crystal  theory  remark  lowest hopping diffusion barrier [eV]
Pt/Pt(2 ML)/Ir(111) (single adatom, pseudomorphic film)  DFT-PBEsol  not checked against measurements; the added element's arrangement is assumed  0.255